gallium(III) antimonide (F-43m, cubic), Si substituting for Sb at the Sb core of a 90° Shockley partial, Burgers vector 1/6⟨112⟩, line along ⟨110⟩, glide plane (111), core structure: glide set, with the double-period reconstruction, one defect per 17.3 Å of line
functional: DFT-r2SCAN
remark: this method missed its lab check in Si; includes the potential of a charged line, which depends on the cell
Eb to the dislocation (Eb > 0 attractive), EF − E_VBM = 0.07 eV: 0.37 eV
Eb to the dislocation (Eb > 0 attractive), EF − E_VBM = 0.35 eV: 0.37 eV

a free-standing (110) film of 6 cation layers cut from rutile (P42/mnm) TiO2, 2×1 cell, bare, doped with 1 Ta for Ti and 1 N for O per 38 Å² cell, dopants in the second cation layer
functional: PBEsol on r2SCAN+rVV10 geometries
remark: the same calculation in r2SCAN+rVV10 missed its lab check
E_seg (vs. film center, < 0 favorable): -0.114 eV per Ta

amorphous Ga-Zn oxide (Ga:Zn = 1:2), O atom (bonded to 1 Ga and 3 Zn; 3.07 Å from the defect) at an O vacancy holding one H (charge -1; as H on metal; the missing O was bonded to 4 Zn; nearest metals Zn at 1.7 Å, Zn at 2.0 Å, Zn at 2.3 Å, Zn at 2.7 Å and Zn at 3.3 Å)
functional: DFT-r2SCAN
remark: not checked against measurements; a learned potential made the glass; it may ionize in a larger cell; metals trap two of the electrons, and in HSE06 such forms are almost never as stable as charge +1; includes a lasting rearrangement of the glass; without the cell's charged background, about 0.2 eV higher per unit of positive charge; with the core hole its sign may differ
initial-state contribution to the O 1s binding energy shift from the average over O atoms in the defect-free film: 0.08 eV
initial-state O 1s core-level shift (CLS) from the same atom's binding energy in the pristine structure: -0.08 eV

the aqueous cleavage of the Si-Si bond of SiF3-SiH3 (a cluster model of silicon) by F⁻ with NH4⁺, 3 further explicit waters, etchant at 1 mol/L, its parts already together, associative path
functional: ωB97M-V/SMD//B3LYP-D4
remark: this method missed its lab check
electronic energy ΔE of the prereaction complex referenced to the free reactants: -32.5 kJ/mol
electronic energy of formation of the first intermediate (adduct) from the isolated reactants: -87.4 kJ/mol
ΔEel(TS2, Si–O formation) vs. separated reactants: -72.4 kJ/mol
electronic energy change on forming the second intermediate (an adduct) from the isolated reactants: -78.5 kJ/mol
electronic energy of the third transition state relative to the separated reactants (Si-Si breaks): -9.1 kJ/mol
third-intermediate electronic energy relative to separated reactants, after bond scission with a new group on the centre: -16.5 kJ/mol

bare monoclinic HfO2(-111), ordered monolayer of the carboxylic acid C7H5F9O2 (R-COOH → RCOO* + H*, R = 1H,1H,2H,2H-perfluorohexyl, H* on a surface anion), 3.44 molecules per nm², 3 per cell
functional: BEEF-vdW on rev-vdW-DF2 geometries
remark: this kind of calculation missed its lab check; such changes were mostly too negative
surface-dipole contribution to the work function change on coating (vacuum-level step, no band bending): -0.64 eV

a-In-Zn-O (cation ratio In:Zn = 1:5), Zn atom (bonded to 4 O; to 5 O without the defect; 3.43 Å from the defect) at an O vacancy holding one H (charge +1; as H on metal; the missing O was bonded to 2 In and 1 Zn; nearest metals Zn at 2.0 Å, In at 2.1 Å, In at 2.5 Å, Zn at 2.8 Å and Zn at 3.2 Å)
functional: HSE06 on r2SCAN geometries
remark: such values missed their lab check; a learned potential made the glass; the sign means little, as η is near 1
zinc-67 quadrupolar coupling C_Q: -16.6 MHz

a-Ga-Zn-O (cation ratio Ga:Zn = 1:5), Ga atom (neighbours O at 1.76, 1.78 and 1.80 Å; nearest metal Zn at 3.00 Å; 2.09 Å from the defect) at an O vacancy (charge +2; the missing O was bonded to 2 Ga and 1 Zn; nearest metals Ga at 2.1 Å, Zn at 2.6 Å, Zn at 3.0 Å, Ga at 3.3 Å and Zn at 3.4 Å)
functional: DFT-r2SCAN
remark: not checked against measurements; a learned potential made the glass; without the cell's charged background, about 0.2 eV higher per unit of positive charge; with the core hole its sign may differ
initial-state contribution to the Ga 1s binding energy shift from the average over Ga atoms in the defect-free film: 1.21 eV
initial-state Ga 1s core-level shift (CLS) from the same atom's binding energy in the pristine structure: 1.41 eV

N diffusion along the Σ11 (332)[1-10] symmetric tilt grain boundary in bcc Mo
functional: DFT-r2SCAN
remark: this method missed its lab check
E_seg relative to the most stable bulk Mo site (negative = bound): -2.26 eV

gas-phase ligand exchange between Ti(N(CH3)2)4 and BCl3 giving Ti(N(CH3)2)3Cl and BCl2N(CH3)2
functional: PBE0-D3(BJ)//ωB97X-D3(BJ)
remark: not checked against measurements
enthalpy of reaction at 298 K: -174.0 kJ/mol

α-cristobalite SiO2(101) with 4.9 single silanols per nm², band of the umbrella of SiH3 bonded to O (mixed with the Si-O stretch of O bonded to Hf and Si; one mode per cell) at the reacting site after the step Hf-O-H* + SiH3(NiPr2) → Hf-O-SiH3* + HNiPr2 (earlier: HfCl4 binds at O-H and loses Cl as HCl, then H2O replaces the grafted group's Cl with OH, releasing HCl (three times)), 1.6 nm² cell
functional: DFT-PBEsol
remark: such values missed their lab check in r2SCAN+rVV10; the product may have lower forms
harmonic frequency ω: 925 cm^-1

cubic yttrium sesquioxide, Co_Y defect, charge -2, spin 1, on the Y site with 6 O at a mean 2.28 Å, about C1 symmetry, nucleus: Y with 6 O at 2.23 to 2.36 Å, 3.27 Å from the atom with the most spin
functional: r2SCAN on HSE06 geometries
remark: hardly checked against measurements for such a metal; the isotropic part lacks core polarization
⁸⁹Y isotropic hyperfine coupling constant: 1.74 MHz
anisotropic ⁸⁹Y hyperfine parameter b (A∥ = a + 2b): 0.32 MHz

INT2 of the aqueous F⁻ cleavage of the Si–N bond in the Si(NH2)3–NH2 silicon nitride model cluster, 3 further explicit waters, etchant at 1 mol/L, associative path; at this point: adduct
functional: B3LYP-D4/C-PCM
Si–N distance to the leaving group: 1.743 Å
angle subtended at the central atom by the added group and the leaving group: 92 °